Computed values

In₂SSeTe, 2D sheet by PBE -> mean distance to the nearest neighbour 2.740 Å, height between the outermost atoms 6.730 Å, lattice constant a 4.027 Å, mean distance from the In site to its 3 nearest neighbours 2.641 Å
Ge₃Si₅Sn₄ (space group Cm, monoclinic), +3% (100) biaxial strain, out-of-plane dimension fixed by PBEsol -> mean distance to the nearest neighbour 2.520 Å, shortest distance from Ge to its first shell of neighbours 2.449 Å, longest distance from Ge to its first shell of neighbours 2.719 Å
Be₃O₄Zn (space group Amm2, orthorhombic), +2.25% [010] uniaxial strain, lateral dimensions fixed by PBE -> mean distance to the nearest neighbour 1.675 Å, shortest distance from Zn to its first shell of neighbours 1.909 Å, longest distance from Zn to its first shell of neighbours 1.978 Å
NbO₂ (space group C2/m, monoclinic), -4.5% [001] uniaxial strain, lateral dimensions fixed by PBE -> mean distance to the nearest neighbour 1.927 Å, shortest distance from O to its first shell of neighbours 1.781 Å, longest distance from O to its first shell of neighbours 2.141 Å
B₄N₃P (space group Pmm2, orthorhombic), +3.6% [010] uniaxial strain, lateral dimensions fixed by PBEsol -> mean distance to the nearest neighbour 1.650 Å, shortest distance from N to its first shell of neighbours 1.591 Å, longest distance from N to its first shell of neighbours 1.704 Å
InS, sheet, +4.5% uniaxial strain along a shortest lattice vector, other dimensions held by PBEsol -> mean distance to the nearest neighbour 2.524 Å, height between the outermost atoms 5.060 Å, shortest distance from S to its first shell of neighbours 2.524 Å, longest distance from S to its first shell of neighbours 2.546 Å
SiTeO4 (space group Cmmm), on the lattice of GeTeO4 by PBEsol -> mean distance to the nearest neighbour 1.919 Å, mean distance from the Si site to its 6 nearest neighbours 1.894 Å
AgZn (space group P4/mmm), +1.5% shear strain between [110] and [001] by PBEsol -> mean distance to the nearest neighbour 2.679 Å, shortest distance from Ag to its first shell of neighbours 2.679 Å, longest distance from Ag to its first shell of neighbours 2.718 Å
CdRbSb (space group P4/nmm, tetragonal), in the unit cell of KCdSb by PBEsol -> mean distance to the nearest neighbour 3.142 Å, mean distance from the Rb site to its 9 nearest neighbours 3.638 Å
Mo₂RhRu₃W₂ (space group Pm, monoclinic), -3.6% [100] uniaxial strain, lateral dimensions fixed by r2SCAN -> mean distance to the nearest neighbour 2.648 Å, shortest distance from Mo to its first shell of neighbours 2.639 Å, longest distance from Mo to its first shell of neighbours 2.762 Å
AgLuSe₂ (space group P2₁2₁2₁, orthorhombic), +2.4% [100] uniaxial strain, lateral dimensions fixed by r2SCAN -> mean distance to the nearest neighbour 2.747 Å, shortest distance from Se to its first shell of neighbours 2.719 Å, longest distance from Se to its first shell of neighbours 2.850 Å
GeNbScSi (space group Pmc2₁, orthorhombic), in the unit cell of ScVSiGe by PBEsol -> mean distance to the nearest neighbour 2.515 Å, mean distance from the Nb site to its 7 nearest neighbours 2.671 Å
Al₈CoLu₂ (space group P4/mmm, tetragonal), +1.5% shear deformation between [100] and [001] by PBEsol -> mean distance to the nearest neighbour 2.695 Å, shortest distance from Co to its first shell of neighbours 2.425 Å, longest distance from Co to its first shell of neighbours 2.449 Å
PtAl2 (space group Fm-3m), on the lattice of PtIn2 by PBEsol -> mean distance to the nearest neighbour 2.760 Å, mean distance from the Al site to its 4 nearest neighbours 2.760 Å
O₇Sc₃Ta (space group Cmmm, orthorhombic), in the unit cell of Y₃TaO₇ by PBE -> mean distance to the nearest neighbour 2.107 Å, mean distance from the Sc site to its first shell of neighbours 2.374 Å
CsBa2AsBr2 (space group P-6m2), +1.5% biaxial strain in the (0001) plane, other dimensions held by PBE -> mean distance to the nearest neighbour 3.473 Å, shortest distance from As to its first shell of neighbours 3.314 Å, longest distance from As to its first shell of neighbours 3.314 Å
S₂Se₃TeZn₆ (space group Cm, monoclinic), -3.6% [010] uniaxial strain, lateral dimensions fixed by PBEsol -> mean distance to the nearest neighbour 2.363 Å, shortest distance from S to its first shell of neighbours 2.300 Å, longest distance from S to its first shell of neighbours 2.321 Å
O₆Pb₂TiZr (space group Pmm2, orthorhombic), +1.5% (010) biaxial strain, out-of-plane dimension fixed by PBEsol -> mean distance to the nearest neighbour 2.038 Å, shortest distance from Zr to its first shell of neighbours 1.968 Å, longest distance from Zr to its first shell of neighbours 2.360 Å
Al₆Cu₃IrRu₄ (space group Amm2, orthorhombic), +4.5% shear deformation between [001] and [010] by r2SCAN -> mean distance to the nearest neighbour 2.521 Å, shortest distance from Al to its first shell of neighbours 2.448 Å, longest distance from Al to its first shell of neighbours 3.275 Å
normal spinel Mg₂O₄Ti (space group Fd-3m, cubic), in the unit cell of Fe₂TiO₄ by PBEsol -> mean distance to the nearest neighbour 1.909 Å, mean distance from the Mg site to its 6 nearest neighbours 2.086 Å
KS₃SeTeY₃ (space group P-6, hexagonal), in the unit cell of AgY₃S₃TeSe by PBEsol -> mean distance to the nearest neighbour 2.597 Å, mean distance from the K site to its 3 nearest neighbours 2.762 Å
Ga2B3N4P (space group Imm2), on the lattice of Al2B3N4P by PBE -> mean distance to the nearest neighbour 1.755 Å, mean distance from the Ga site to its 4 nearest neighbours 1.896 Å
STeW (space group R3m, rhombohedral), +2.25% shear deformation between [0001] and [1-100] by PBE+D3(BJ) -> mean distance to the nearest neighbour 2.520 Å, shortest distance from Te to its first shell of neighbours 2.718 Å, longest distance from Te to its first shell of neighbours 2.723 Å
I₂InP₂V (space group P-6m2, hexagonal), +1% (0001) biaxial strain, out-of-plane dimension fixed by PBE+D3(BJ) -> mean distance to the nearest neighbour 2.676 Å, shortest distance from V to its first shell of neighbours 2.453 Å, longest distance from V to its first shell of neighbours 2.453 Å